DFT-LDA run on VFeF6 (#225) (remark: not the ground state; doubtful: the cells may be in different spin or electronic states, so their differences needn't come from the stated change) finished: magnetic moment per atom = 0.7 μB/atom
DFT-LDA run on SnTiZrS6 (#156), under uniaxial strain of +1% in the [11-20] direction finished: calculated energy band gap = 0.4 eV
MACE-MPA-0 (machine-learned potential) run on CuHg2InTe4 (Cm) finished: bulk elastic modulus = 37 GPa
LAK run on RuP4 (#20) finished: electron effective mass m* = 0.36 m_0
GW (G₀W₀@HSE06) run on Al3BNP3 (Cm) finished: calculated energy band gap = 1.4 eV
r2SCAN meta-GGA run on HfMnAuRh (F-43m) finished: heat of formation = -0.5 eV per atom
r2SCAN meta-GGA run on Hf2Zn2Sn (Cmmm) finished: mean atomic volume = 18 Å³ per atom
r2SCAN meta-GGA run on AuK2BrCl3 (#38) finished: mass per unit volume = 3.572 g/cc, average nearest-neighbor distance = 2.684 Å, a-axis lattice constant = 4.106 Å, lattice parameter b = 10.45 Å, unit cell dimension c = 10.00 Å, mean nearest-neighbour distance of Br = 2.556 Å
mTASK run on Sn2TiS6 (#162) finished: calculated minimum direct energy gap = 1.194 eV
r2SCAN meta-GGA run on SnInCu10 (#12) finished: a-axis lattice constant = 7.740 Å, lattice parameter b = 7.699 Å, unit cell dimension c = 5.611 Å, mass per unit volume = 9.187 g/cc, average nearest-neighbor distance = 2.546 Å, angle between the a and c axes of the conventional cell = 110.0 deg
Stillinger-Weber (force field) run on ordered Cd0.25Zn0.75S0.75Se0.25 (#156) finished: stiffness matrix element C44 = 33.48 GPa, ν_VRH = 0.302, vL (polycrystal) = 5.256 km s⁻¹, polycrystalline shear wave velocity = 2.798 km s⁻¹, Debye temperature (elastic) = 333.1 K
AM05 run on SnCSi3 (#8) finished: near-Fermi-level density of states (DOS, window half-width ≈ 0.4 eV) = 0.125 states/eV per atom
HSE06 hybrid DFT run on Ta2TiC3 (P4/nmm) finished: near-Fermi-level density of states (DOS, window half-width ≈ 0.4 eV) = 0.228 states/eV per atom
Stillinger-Weber (force field) run on Zn5S4Te (I-4) finished: stiffness matrix element C44 = 34.14 GPa, ν_VRH = 0.329, vL (polycrystal) = 5.121 km s⁻¹, polycrystalline shear wave velocity = 2.584 km s⁻¹, Debye temperature (elastic) = 309.6 K
DFT (PBEsol) run on TaMo2Si2C5 (P3m1) finished: mean atomic volume = 12 Å³ per atom
r2SCAN meta-GGA run on YLi2SbTeSe3 (#6) finished: mean Te–neighbor distance (6 nearest neighbors) = 3.038 Å, mean Se–neighbor distance (6 nearest neighbors) = 2.893 Å
HSE06 hybrid DFT run on InAl3P2Sb2 (Cm), +1.5% shear strain between [010] and [001] finished: lowest zone-centre optic mode frequency (negative when imaginary) = 49.55 1/cm
DFT (PBEsol) run on AuNa5O2Te (#123) (remark: doubtful: two programs disagree under PBEsol) finished: ν_VRH = 0.312, polycrystalline shear wave velocity = 1.893 km s⁻¹, Debye temperature (elastic) = 227.3 K
HSE12 run on IrSrRbH6 (#216), at the lattice parameters of CsSrIrH6 finished: calculated minimum direct energy gap = 4.789 eV
HSE06 hybrid DFT run on Sr2AgAs (R-3m), on the lattice of Sr2AgP finished: calculated energy band gap = 0.9 eV
DFT (PBEsol) run on rock-salt GaN (Fm-3m) finished: shear modulus (VRH average) = 153.5 GPa, Hill-averaged Young's modulus = 377.2 GPa, energy relative to wurtzite = 437.2 meV/atom, ν_VRH = 0.228, vL (polycrystal) = 7.685 km s⁻¹ [observed: GaN (P63mc): Young's modulus 295 GPa (nanoindentation), Poisson's ratio 0.18 (single crystal, 298 K); GaN (wurtzite, P63mc): shear modulus 121 GPa (single crystal, indentation), longitudinal speed of sound 8 km/s]
r2SCAN meta-GGA run on wurtzite MgSe (#186), under uniaxial strain of +2.25% in the [1-100] direction finished: mean transverse normal strain = -0.769 %
PET-OMat-S+D3(BJ) (machine-learned potential) run on CaMgAsI (R-3m), on the lattice of CaMgSbI finished: lowest zone-centre optic mode frequency (negative when imaginary) = 34.43 1/cm
r2SCAN meta-GGA run on IrCdRbI4Cl2 (#5) (remark: doubtful) finished: direction-averaged hole mass mh (harmonic mean) = 1.759 m_0